Relaxed structures from a DFT study of interstitial O near the interface of Al2SiO5 on GaN(0001)

They can include metastable forms and reference structures, such as a clean host or a free molecule. Learned potentials proposed many of the starting structures, and made any amorphous part.

A periodic cell (Al30Ga75H4N75O77Si15, charge +2), relaxed in r2SCAN:
276
Lattice="11.4785 0 0 -0.4415 11.47 0 0.5053 -0.5656 23.5528" pbc="T T T"
N 3.576 0.911 0.029
N 10.297 7.837 0.043
N 0.987 10.114 0.034
N 0.459 1.671 0.053
N 2.688 3.956 0.069
N 8.077 5.556 0.075
N 7.216 8.629 0.053
N 9.378 10.869 0.073
N 1.843 7.08 0.248
Ga 8.446 0.717 0.496
Ga 5.369 1.5 0.498
Ga 7.56 3.734 0.533
Ga 10.666 3.011 0.616
Ga 4.499 4.522 0.57
Ga 9.881 6.013 0.595
Ga 6.715 6.838 0.612
Ga 3.74 7.556 0.626
Ga 5.836 9.865 0.558
Ga 2.798 10.546 0.593
Ga 2.237 2.179 0.676
Ga 1.393 5.202 0.698
Ga 8.935 9.073 0.698
Ga -0.334 11.386 0.699
Ga 0.495 8.409 0.799
N 8.462 0.685 2.48
N 5.385 1.449 2.481
N 7.588 3.742 2.507
N 4.499 4.503 2.548
N 5.83 9.887 2.529
N 2.286 2.193 2.606
N 10.679 2.989 2.574
N 1.418 5.278 2.63
N 9.823 6.044 2.567
N 6.718 6.812 2.576
N 3.628 7.564 2.587
N 8.937 9.098 2.628
N 2.744 10.615 2.561
N -0.352 11.384 2.627
N 0.526 8.359 2.702
Ga 6.707 0.193 3.167
Ga 3.637 0.925 3.194
Ga 0.517 1.708 3.237
Ga 8.902 2.467 3.16
Ga 5.827 3.228 3.156
Ga 2.753 3.984 3.215
Ga 11.121 4.762 3.23
Ga 8.043 5.522 3.172
Ga 4.957 6.274 3.194
Ga 7.146 8.599 3.195
Ga 4.074 9.355 3.202
Ga 9.344 10.897 3.216
Ga 1.871 7.063 3.253
Ga 10.238 7.813 3.269
Ga 0.994 10.144 3.278
N 6.713 0.185 5.129
N 8.917 2.467 5.12
N 5.827 3.234 5.116
N 8.041 5.528 5.135
N 4.944 6.288 5.144
N 3.623 0.933 5.153
N 0.529 1.702 5.186
N 2.74 3.987 5.166
N 11.131 4.762 5.17
N 1.862 7.064 5.195
N 10.249 7.829 5.206
N 7.148 8.598 5.152
N 4.064 9.357 5.157
N 0.983 10.135 5.214
N 9.359 10.893 5.165
Ga 11.56 -0.077 5.837
Ga 8.475 0.696 5.786
Ga 5.383 1.46 5.774
Ga 2.301 2.208 5.815
Ga 10.676 2.978 5.789
Ga 7.59 3.739 5.761
Ga 4.505 4.508 5.782
Ga 1.424 5.271 5.802
Ga 9.803 6.038 5.791
Ga 6.705 6.806 5.77
Ga 3.638 7.571 5.804
Ga 0.544 8.349 5.835
Ga 8.91 9.111 5.802
Ga 5.823 9.874 5.79
Ga 2.751 10.629 5.835
N 8.492 0.689 7.734
N 5.378 1.463 7.719
N 10.691 2.976 7.734
N 7.596 3.734 7.712
N 4.5 4.51 7.728
N 1.43 5.271 7.743
N 9.825 6.037 7.729
N 6.702 6.798 7.718
N 3.643 7.562 7.743
N 5.822 9.868 7.741
N 11.56 -0.093 7.796
N 2.3 2.202 7.778
N 0.562 8.358 7.787
N 8.924 9.096 7.752
N 2.747 10.616 7.79
Ga 6.714 0.198 8.34
Ga 8.046 5.529 8.315
Ga 3.64 0.924 8.413
Ga 0.52 1.698 8.399
Ga 8.932 2.473 8.374
Ga 5.821 3.245 8.363
Ga 2.749 4.001 8.396
Ga 11.149 4.754 8.364
Ga 4.943 6.277 8.405
Ga 1.887 7.052 8.39
Ga 10.267 7.824 8.367
Ga 7.149 8.58 8.361
Ga 4.066 9.325 8.431
Ga 9.345 10.872 8.423
Ga 0.989 10.141 8.475
N 8.07 5.546 10.234
N 6.708 0.224 10.259
N 8.944 2.488 10.328
N 5.814 3.263 10.303
N 11.163 4.752 10.306
N 1.896 7.048 10.314
N 10.303 7.81 10.309
N 7.143 8.564 10.299
N 3.638 0.916 10.373
N 0.5 1.692 10.354
N 2.739 4.004 10.357
N 4.939 6.257 10.356
N 4.065 9.295 10.378
N 9.309 10.854 10.397
N 0.98 10.173 10.479
Ga 5.401 1.464 10.935
Ga 2.285 2.205 10.884
Ga 7.594 3.793 10.856
Ga 9.826 6.034 10.864
Ga 6.714 6.776 10.902
Ga 0.585 8.324 10.934
Ga 5.834 9.883 10.888
Ga 11.487 -0.065 11.048
Ga 8.435 0.712 10.958
Ga 10.693 3.003 10.981
Ga 4.497 4.506 11.044
Ga 1.428 5.298 10.96
Ga 8.901 9.028 10.991
Ga 3.634 7.521 11.116
Ga 2.812 10.598 11.117
H 9.018 8.657 12.477
O 6.041 10.324 12.594
O 2.243 2.08 12.741
O 7.576 3.825 12.699
O 9.789 5.665 12.7
O 6.849 6.41 12.681
O 0.991 8.193 12.721
O 8.358 1.073 12.819
O 5.465 1.801 12.79
O 1.182 5.45 12.849
O 11.097 0.366 12.891
O 11.102 3.15 12.873
O 4.178 4.15 12.9
O 3.582 7.064 12.885
O 3.343 10.492 12.87
Al 7.123 2.249 13.399
Al 0.621 1.773 13.504
Al 11.14 4.824 13.486
Al 8.193 5.421 13.516
Al 3.876 2.234 13.589
Al 2.167 6.634 13.783
Al 9.522 0.178 13.872
O 8.162 10.075 13.993
Si 6.471 10.067 14.088
Si 0.577 8.825 14.15
Al 6.368 7.046 14.294
Si 4.307 4.755 14.431
O 10.511 8.884 14.42
O 1.362 10.205 14.413
Si 2.891 10.811 14.372
O 8.145 7.037 14.614
O 5.947 8.652 14.632
O 3.464 0.913 14.666
O 5.581 5.594 14.839
Al 8.868 8.623 14.847
O 8.746 4.48 14.896
O 1.171 7.539 15.04
O 6.511 -0.273 15.133
O 7.153 2.397 15.065
O 4.132 3.24 15.118
O 2.953 5.47 15.062
O 0.781 1.734 15.174
O 11.184 5.246 15.249
O 9.738 0.757 15.45
O 3.587 10.286 15.816
Si 9.765 4.758 16.042
Al 0.093 6.762 16.384
O 8.662 9.25 16.405
Al 1.102 0.913 16.598
Si 6.722 2.44 16.557
Al 5.22 11.065 16.631
Al 3.747 2.344 16.702
O 5.371 1.497 16.821
O 0.778 10.652 16.842
O 10.087 3.389 16.901
Al 2.727 4.964 16.897
Al 9.517 1.346 17.01
O 1.671 3.516 16.992
O 9.726 6.123 16.967
O 6.61 3.888 17.204
O 2.736 1.016 17.306
O 1.499 6.194 17.296
O 11.191 8.187 17.322
Al 2.684 10.679 17.358
O 7.807 1.611 17.515
O 3.977 6.649 17.582
O 3.992 3.863 17.699
O 6.764 6.804 17.706
O 6.55 10.12 17.725
Al 11.662 3.256 17.786
Si 8.166 9.706 17.818
O 11.302 1.402 17.9
Si 0.414 9.462 17.903
O 2.056 9.094 18.093
O 9.378 -0.277 18.223
Al 8.467 6.75 18.236
Al 2.48 7.378 18.201
O 4.237 10.812 18.186
Si 5.362 6.923 18.468
Al 5.546 4.081 18.56
O 8.475 8.464 18.819
Al 5.459 10.077 19.201
O 11.283 10.198 19.171
Al 10.761 0.129 19.251
O 11.29 4.052 19.288
O 8.81 5.32 19.289
O 5.003 8.311 19.264
Al 7.511 1.712 19.352
O 9.114 2.539 19.489
O 5.398 5.597 19.504
O 6.182 2.817 19.625
Si 9.701 4.088 19.729
O 2.073 6.933 19.778
O 7.063 0.062 19.906
O 10.671 0.877 20.901
Si 2.554 6.318 21.113
O 5.341 10.047 21.086
O 2.317 4.726 21.216
O 11.481 5.938 21.236
O 1.739 -0.395 21.328
O 1.391 2.565 21.3
O 9.344 7.379 21.331
O 6.355 7.52 21.345
O 2.936 9.047 21.279
O 8.03 9.923 21.349
O 7.601 1.884 21.355
O 4.584 2.615 21.406
O 10.023 3.771 21.352
Al 5.731 5.875 21.447
O 4.096 6.647 21.45
O 0.212 8.638 21.391
Al 9.39 2.091 21.522
Si 6.215 2.913 21.493
Al 0.391 4.23 21.467
O 6.709 4.45 21.487
Al 4.617 8.451 21.5
Si 6.732 10.858 21.465
Al 0.822 0.977 21.745
Al 7.909 8.208 21.699
Al 3.017 3.202 21.768
Si 10.86 7.296 21.8
Si 1.512 9.543 21.787
O 1.885 6.927 22.509
H 4.029 0.339 22.56
H 8.564 4.999 22.607
H 9.889 10.232 22.605
N 7.156 -0.335 23.266
N 9.444 1.919 23.428
N 6.296 2.695 23.415
N 11.697 4.187 23.475
N 5.493 5.719 23.517
N 4.615 8.731 23.486

A periodic cell (Al30Ga75H4N75O77Si15), relaxed in r2SCAN:
276
Lattice="11.4785 0 0 -0.4415 11.47 0 0.5053 -0.5656 23.5528" pbc="T T T"
N 0.504 1.683 0.012
N 2.756 3.961 0.034
N 11.194 4.742 0.03
N 10.326 7.838 0.026
N 1.026 10.115 0.001
N 3.611 0.894 0.066
N 8.103 5.566 0.083
N 7.257 8.652 0.064
N 9.412 10.881 0.058
N 5.014 6.283 0.308
N 1.905 7.068 0.378
Ga 8.47 0.721 0.488
Ga 5.389 1.497 0.534
Ga 2.284 2.209 0.642
Ga 10.696 2.989 0.631
Ga 7.601 3.737 0.557
Ga 4.515 4.476 0.632
Ga 1.471 5.241 0.648
Ga 9.907 6.024 0.629
Ga 6.778 6.865 0.639
Ga 5.859 9.863 0.579
Ga 2.824 10.545 0.594
Ga 3.689 7.564 0.662
Ga 0.584 8.352 0.691
Ga 8.988 9.088 0.698
Ga -0.287 11.394 0.664
N 8.486 0.68 2.476
N 5.415 1.439 2.51
N 7.624 3.741 2.528
N 5.859 9.884 2.543
N 2.311 2.188 2.593
N 10.701 2.964 2.584
N 4.526 4.482 2.611
N 1.445 5.248 2.643
N 9.847 6.043 2.587
N 6.768 6.817 2.611
N 0.554 8.351 2.645
N 8.969 9.101 2.624
N 2.772 10.607 2.561
N -0.321 11.381 2.599
N 3.664 7.564 2.658
Ga 6.739 0.187 3.179
Ga 3.653 0.924 3.189
Ga 0.55 1.697 3.227
Ga 8.93 2.456 3.169
Ga 5.866 3.215 3.178
Ga 2.764 3.97 3.227
Ga 11.15 4.747 3.216
Ga 8.079 5.516 3.195
Ga 4.999 6.267 3.202
Ga 1.876 7.044 3.224
Ga 7.183 8.609 3.209
Ga 4.104 9.372 3.216
Ga 1.014 10.127 3.245
Ga 9.38 10.899 3.204
Ga 10.275 7.818 3.251
N 6.737 0.174 5.138
N 8.937 2.455 5.127
N 5.854 3.223 5.134
N 8.063 5.518 5.149
N 3.644 0.924 5.152
N 0.552 1.688 5.181
N 2.761 3.976 5.179
N 11.149 4.749 5.165
N 4.97 6.282 5.155
N 1.88 7.057 5.183
N 10.275 7.824 5.193
N 7.172 8.595 5.161
N 4.086 9.352 5.166
N 1.001 10.124 5.191
N 9.381 10.887 5.156
Ga 11.583 -0.091 5.825
Ga 8.5 0.683 5.788
Ga 5.405 1.445 5.774
Ga 2.321 2.193 5.809
Ga 10.7 2.965 5.78
Ga 7.617 3.728 5.769
Ga 4.53 4.498 5.78
Ga 1.44 5.264 5.788
Ga 9.831 6.03 5.782
Ga 6.732 6.799 5.773
Ga 3.654 7.56 5.795
Ga 0.568 8.34 5.822
Ga 8.94 9.102 5.796
Ga 5.848 9.863 5.8
Ga 2.764 10.62 5.825
N 8.505 0.679 7.736
N 5.393 1.452 7.719
N 10.703 2.964 7.729
N 7.613 3.725 7.719
N 4.514 4.503 7.728
N 1.44 5.267 7.734
N 9.836 6.031 7.721
N 6.717 6.791 7.718
N 3.654 7.56 7.739
N 8.937 9.088 7.745
N 11.57 -0.104 7.789
N 2.311 2.191 7.773
N 0.575 8.353 7.774
N 5.832 9.86 7.75
N 2.756 10.611 7.784
Ga 6.726 0.19 8.341
Ga 11.155 4.747 8.343
Ga 8.057 5.524 8.311
Ga 3.653 0.918 8.402
Ga 0.529 1.687 8.384
Ga 8.943 2.463 8.371
Ga 5.835 3.237 8.354
Ga 2.757 3.994 8.373
Ga 4.954 6.278 8.39
Ga 1.896 7.051 8.374
Ga 10.281 7.817 8.356
Ga 7.164 8.571 8.36
Ga 4.071 9.322 8.429
Ga 9.351 10.859 8.42
Ga 0.997 10.133 8.463
N 8.07 5.537 10.236
N 6.717 0.213 10.263
N 0.508 1.678 10.346
N 8.95 2.477 10.33
N 5.824 3.252 10.295
N 2.739 3.993 10.336
N 11.162 4.739 10.289
N 4.943 6.257 10.342
N 1.9 7.045 10.302
N 10.312 7.802 10.292
N 7.145 8.556 10.294
N 3.651 0.916 10.363
N 4.06 9.298 10.387
N 9.3 10.842 10.393
N 0.984 10.167 10.473
Ga 9.831 6.028 10.839
Ga 5.417 1.456 10.93
Ga 2.293 2.194 10.863
Ga 7.6 3.78 10.858
Ga 1.429 5.289 10.917
Ga 6.717 6.771 10.895
Ga 0.589 8.316 10.921
Ga 5.846 9.87 10.88
Ga 11.479 -0.084 11.022
Ga 8.439 0.706 10.967
Ga 10.702 2.989 10.959
Ga 4.505 4.5 10.999
Ga 8.91 9.004 11
Ga 3.64 7.511 11.097
Ga 2.814 10.605 11.112
H 9.014 8.614 12.47
O 5.971 10.296 12.595
O 2.251 2.043 12.73
O 7.565 3.823 12.703
O 9.778 5.642 12.679
O 6.827 6.417 12.683
O 1.003 8.21 12.722
O 8.33 1.084 12.833
O 5.475 1.795 12.791
O 4.176 4.154 12.84
O 1.148 5.459 12.8
O 11.056 0.345 12.855
O 11.112 3.124 12.864
O 3.561 7.065 12.873
O 3.293 10.654 12.888
Al 11.132 4.803 13.446
Al 0.611 1.721 13.469
Al 3.885 2.227 13.54
Al 7.114 2.264 13.453
Al 8.177 5.441 13.486
Al 2.12 6.648 13.727
Al 9.495 0.173 13.87
O 8.131 10.083 13.969
Si 6.448 10.07 14.078
Si 0.567 8.837 14.153
Al 6.371 7.057 14.315
Si 4.281 4.766 14.37
O 10.504 8.938 14.402
Si 2.873 10.861 14.415
O 1.375 10.193 14.457
O 8.159 7.065 14.583
O 5.944 8.659 14.656
O 3.491 0.977 14.758
O 5.522 5.627 14.815
Al 8.858 8.657 14.823
O 8.656 4.524 14.901
O 4.154 3.243 15.033
O 2.86 5.388 14.96
O 1.122 7.516 15.019
O 6.479 -0.267 15.116
O 0.775 1.493 15.106
O 7.083 2.466 15.126
O 11.145 5.195 15.211
O 9.626 0.762 15.447
O 3.572 10.298 15.834
Si 9.721 4.728 16.013
Al 11.555 6.719 16.372
O 8.692 9.278 16.394
Al 3.765 2.179 16.498
Al 1.081 0.927 16.645
Si 6.637 2.479 16.627
Al 5.221 11.036 16.637
Al 2.466 4.712 16.679
O 5.358 1.425 16.819
O 9.945 3.33 16.848
O 1.365 3.37 16.811
O 0.775 10.636 16.919
Al 9.415 1.31 17.015
O 9.761 6.076 16.967
O 1.535 6.123 17.196
O 2.725 0.993 17.319
O 6.318 3.851 17.338
O 11.191 8.135 17.328
O 4.129 6.89 17.352
O 6.915 6.937 17.432
Al 2.665 10.645 17.395
O 3.753 3.767 17.504
O 7.747 1.672 17.582
O 6.564 10.173 17.712
Al 11.471 3.199 17.777
Si 8.165 9.714 17.801
O 11.23 1.371 17.913
Si 0.408 9.407 17.936
Al 2.585 7.295 18.067
O 2.046 9.01 18.114
O 9.344 -0.267 18.23
Al 8.517 6.789 18.196
Si 5.51 7.058 18.193
O 4.226 10.77 18.202
Al 5.128 4.028 18.686
O 8.489 8.49 18.815
O 11.208 4.158 19.16
O 5.594 5.734 19.225
O 5.217 8.328 19.181
Al 5.483 10.093 19.215
O 11.225 10.132 19.189
Al 10.739 0.095 19.261
Al 7.447 1.818 19.418
O 8.77 5.409 19.356
O 9.07 2.634 19.531
O 2.357 6.625 19.616
O 6.072 2.865 19.725
Si 9.703 4.178 19.766
O 7.016 0.124 19.954
O 3.795 4.29 20.161
Si 3.049 5.694 20.651
O 10.71 0.912 20.877
Al 5.837 5.937 20.979
O 5.355 10 21.1
O 11.408 5.931 21.236
O 1.761 -0.403 21.284
O 1.459 2.645 21.256
O 9.376 7.494 21.31
O 2.962 8.963 21.272
O 8.035 9.972 21.339
O 7.607 1.97 21.384
O 10.083 3.789 21.366
O 6.413 7.522 21.36
O 0.321 8.572 21.384
Al 9.414 2.124 21.513
O 4.204 6.548 21.452
Si 6.71 10.864 21.484
O 4.617 2.23 21.605
Si 6.138 2.856 21.579
Al 3.16 3.263 21.624
O 6.428 4.475 21.626
Al 4.615 8.401 21.57
Al 0.904 1.033 21.692
Al 0.421 4.308 21.673
O 2.149 4.925 21.744
Al 7.937 8.264 21.721
Si 10.874 7.301 21.787
Si 1.57 9.54 21.761
H 4.108 0.396 22.599
H 8.613 5.02 22.616
H 9.917 10.249 22.591
N 7.166 -0.331 23.277
N 9.471 1.92 23.424
N 6.341 2.695 23.492
N 4.647 8.716 23.511

A periodic cell (Al30Ga75H4N75O77Si15, charge -1, net moment 1 μB), relaxed in r2SCAN:
276
Lattice="11.4785 0 0 -0.4415 11.47 0 0.5053 -0.5656 23.5528" pbc="T T T"
N 0.497 1.694 0.015
N 2.755 3.974 0.035
N 11.178 4.744 0.043
N 10.324 7.848 0.024
N 3.607 0.9 0.088
N 8.097 5.575 0.093
N 7.257 8.681 0.077
N 9.413 10.893 0.078
N 1.919 7.067 0.37
Ga 8.445 0.71 0.525
Ga 5.388 1.489 0.581
Ga 2.289 2.218 0.643
Ga 10.675 2.99 0.631
Ga 7.586 3.744 0.555
Ga 4.538 4.539 0.58
Ga 9.895 6.034 0.632
Ga 6.745 6.88 0.619
Ga 3.763 7.556 0.587
Ga 5.848 9.894 0.572
Ga 2.838 10.539 0.584
Ga 1.457 5.225 0.654
Ga 0.577 8.373 0.679
Ga 8.982 9.097 0.703
Ga -0.284 11.401 0.661
N 8.486 0.685 2.509
N 5.407 1.453 2.547
N 7.617 3.747 2.528
N 2.309 2.199 2.596
N 10.694 2.97 2.588
N 4.531 4.51 2.564
N 1.443 5.26 2.635
N 9.844 6.051 2.591
N 6.754 6.823 2.587
N 3.671 7.571 2.592
N 0.563 8.35 2.625
N 8.972 9.105 2.634
N 5.854 9.889 2.555
N 2.771 10.61 2.561
N -0.318 11.385 2.6
Ga 6.73 0.187 3.19
Ga 3.644 0.924 3.193
Ga 0.548 1.704 3.224
Ga 8.922 2.466 3.176
Ga 5.85 3.241 3.173
Ga 2.776 3.987 3.206
Ga 11.153 4.757 3.211
Ga 8.066 5.533 3.182
Ga 4.985 6.289 3.188
Ga 1.904 7.054 3.207
Ga 10.284 7.823 3.246
Ga 7.176 8.609 3.195
Ga 4.099 9.352 3.201
Ga 1.018 10.127 3.237
Ga 9.381 10.903 3.208
N 8.934 2.462 5.137
N 5.848 3.233 5.136
N 8.06 5.523 5.146
N 4.967 6.287 5.148
N 6.733 0.18 5.153
N 3.637 0.928 5.159
N 0.55 1.693 5.183
N 2.763 3.981 5.169
N 11.148 4.753 5.166
N 1.882 7.061 5.173
N 10.277 7.827 5.193
N 7.171 8.596 5.159
N 4.082 9.355 5.164
N 0.999 10.125 5.189
N 9.382 10.89 5.164
Ga 11.584 -0.088 5.822
Ga 8.498 0.687 5.787
Ga 5.4 1.455 5.769
Ga 2.319 2.204 5.805
Ga 10.698 2.971 5.777
Ga 7.611 3.737 5.766
Ga 4.526 4.508 5.776
Ga 1.443 5.268 5.775
Ga 9.827 6.032 5.774
Ga 6.726 6.801 5.765
Ga 3.654 7.564 5.785
Ga 0.571 8.339 5.814
Ga 8.937 9.102 5.789
Ga 5.842 9.864 5.791
Ga 2.765 10.62 5.819
N 8.503 0.682 7.74
N 5.386 1.458 7.721
N 10.701 2.967 7.732
N 7.608 3.728 7.722
N 4.51 4.505 7.73
N 1.439 5.267 7.731
N 9.833 6.032 7.72
N 6.713 6.791 7.717
N 3.652 7.558 7.736
N 8.935 9.088 7.745
N 5.829 9.861 7.748
N 11.568 -0.101 7.791
N 2.308 2.195 7.777
N 0.574 8.353 7.773
N 2.753 10.612 7.784
Ga 6.721 0.192 8.33
Ga 11.154 4.751 8.34
Ga 8.054 5.528 8.308
Ga 10.28 7.818 8.349
Ga 3.648 0.919 8.4
Ga 0.527 1.69 8.382
Ga 8.941 2.467 8.366
Ga 5.83 3.24 8.356
Ga 2.755 3.997 8.375
Ga 4.951 6.278 8.389
Ga 1.895 7.049 8.368
Ga 7.16 8.571 8.352
Ga 4.069 9.321 8.419
Ga 9.349 10.859 8.416
Ga 0.995 10.133 8.455
N 8.068 5.538 10.237
N 6.71 0.216 10.253
N 0.504 1.68 10.347
N 8.948 2.48 10.329
N 5.819 3.253 10.303
N 2.738 3.993 10.346
N 11.159 4.74 10.293
N 4.938 6.252 10.347
N 1.898 7.041 10.301
N 10.309 7.802 10.29
N 7.139 8.554 10.289
N 3.644 0.911 10.368
N 4.057 9.29 10.377
N 9.297 10.841 10.398
N 0.98 10.165 10.468
Ga 9.828 6.029 10.841
Ga 5.411 1.454 10.93
Ga 2.289 2.193 10.868
Ga 7.598 3.782 10.856
Ga 1.425 5.288 10.923
Ga 6.712 6.77 10.892
Ga 0.586 8.314 10.912
Ga 5.841 9.87 10.864
Ga 11.48 -0.082 11.017
Ga 8.43 0.708 10.954
Ga 10.698 2.99 10.961
Ga 4.501 4.498 11.017
Ga 8.903 8.999 10.994
Ga 3.636 7.508 11.097
Ga 2.811 10.594 11.105
H 8.985 8.58 12.459
O 5.971 10.318 12.575
O 2.241 2.047 12.735
O 7.569 3.821 12.703
O 9.774 5.648 12.686
O 6.812 6.402 12.681
O 1.009 8.206 12.709
O 8.318 1.086 12.822
O 5.464 1.793 12.792
O 1.147 5.449 12.813
O 11.064 0.347 12.855
O 11.102 3.127 12.872
O 4.172 4.141 12.871
O 3.563 7.048 12.874
O 3.281 10.558 12.882
Al 7.102 2.264 13.448
Al 0.606 1.728 13.483
Al 11.122 4.805 13.462
Al 8.172 5.435 13.494
Al 3.874 2.213 13.563
Al 2.127 6.632 13.738
Al 9.491 0.165 13.835
O 8.127 10.079 13.947
Si 0.562 8.823 14.138
Si 6.443 10.076 14.056
Al 6.348 7.05 14.303
Si 4.276 4.749 14.402
O 10.494 8.909 14.364
Si 2.867 10.824 14.401
O 1.353 10.184 14.465
O 8.133 7.052 14.586
O 5.932 8.661 14.62
O 3.488 0.93 14.719
O 5.519 5.616 14.834
Al 8.85 8.642 14.795
O 8.679 4.526 14.908
O 2.866 5.39 14.996
O 1.124 7.509 15.007
O 6.478 -0.256 15.093
O 0.778 1.55 15.129
O 7.031 2.535 15.112
O 4.127 3.226 15.075
O 11.148 5.209 15.229
O 9.634 0.779 15.395
O 3.57 10.273 15.826
Si 9.725 4.743 16.038
Al 0.083 6.73 16.373
O 8.694 9.259 16.362
Al 3.815 2.239 16.606
Si 6.652 2.515 16.63
Al 5.225 11.014 16.617
Al 1.117 0.975 16.661
Al 2.489 4.735 16.744
O 5.392 1.434 16.832
O 9.959 3.344 16.863
O 1.389 3.386 16.902
O 0.798 10.677 16.937
Al 9.455 1.274 16.977
O 9.753 6.086 16.997
O 1.541 6.151 17.207
O 2.761 1.017 17.328
O 11.199 8.17 17.281
O 6.352 3.849 17.423
Al 2.678 10.651 17.392
O 7.801 1.692 17.52
O 4.147 6.88 17.532
O 3.797 3.813 17.574
O 6.877 6.933 17.601
O 6.541 10.095 17.643
Al 11.459 3.203 17.819
Si 8.152 9.695 17.764
O 11.22 1.37 17.913
Si 0.413 9.424 17.924
Al 2.57 7.303 18.138
O 2.043 9.021 18.121
O 9.352 -0.279 18.166
O 4.238 10.77 18.183
Al 8.507 6.787 18.271
Si 5.506 7.033 18.431
Al 5.18 4.069 18.814
O 8.519 8.516 18.809
O 11.151 4.081 19.238
Al 5.506 10.14 19.225
O 11.21 10.115 19.183
Al 10.713 0.065 19.26
Al 7.403 1.737 19.312
O 5.182 8.377 19.349
O 8.781 5.412 19.404
O 5.601 5.736 19.46
O 7.065 0.052 19.75
O 8.93 2.627 19.67
O 6.031 2.72 19.739
O 2.256 6.592 19.65
Si 9.648 4.159 19.852
O 3.772 4.291 20.235
Si 3.026 5.719 20.688
O 10.686 0.9 20.861
O 5.375 10.175 21.135
O 11.273 5.902 21.245
O 2.996 9.061 21.225
O 1.706 -0.4 21.273
O 1.426 2.656 21.265
O 9.376 7.652 21.312
O 10.039 3.732 21.43
O 6.411 7.55 21.407
O 0.396 8.512 21.37
O 8.03 10.114 21.368
Si 7.178 -0.373 21.473
O 7.509 1.551 21.454
Al 9.365 2.05 21.522
O 6.6 4.31 21.511
Al 5.806 5.878 21.466
O 4.129 6.63 21.458
Al 4.669 8.481 21.466
O 4.562 2.198 21.622
Si 6.104 2.755 21.584
Al 3.123 3.266 21.649
Al 0.877 1.041 21.696
Al 0.38 4.306 21.687
Al 7.906 8.38 21.733
Si 1.587 9.552 21.743
O 2.094 4.961 21.772
Si 10.85 7.322 21.784
H 4.127 0.406 22.621
H 8.606 5.007 22.626
H 9.891 10.271 22.611
N 7.163 -0.332 23.36
N 9.446 1.906 23.431
N 6.331 2.673 23.479
N 5.554 5.732 23.526
N 4.651 8.738 23.475
N 1.537 9.559 23.539
